Task: estimate the DFT (r2SCAN) result for Ti8AlSi3 [P422].
Answer: bulk elastic modulus 140 GPa

Q: What does DFT (r2SCAN) give for Ta2Ru3Hg2 [I4/mmm]?
A: The volume is 17 Å^3/atom.

Task: estimate the DFT (r2SCAN) result for the (110) Pt2Sc2O7 surface [Fd-3m].
Answer: γ_surf 1.8 J/m2

Task: estimate the r2SCAN+rVV10 result for RbNaSr3Ir8Si8 [I4mm].
Answer: magnetic moment per atom 0.0 μB per atom

Task: estimate the r2SCAN+rVV10 result for Rb3(SH)2(SeH) [P21/c].
Answer: self-trapping energy EST of a hole 0.68 eV and depth of the in-gap state of the self-trapped hole 2.17 eV

Q: What does r2SCAN+rVV10 give for MgHg4S5 [I-4m2]?
A: The G is 14 GPa and the Young's modulus is 40 GPa.

Q: What does DFT (r2SCAN) give for CoRuSi2 [P21]?
A: The bulk elastic modulus is 221 GPa.

Q: What does DFT (PBEsol) give for the (001) Mo2GaB2 surface [Pmmn]?
A: The electron work function is 4.0 eV.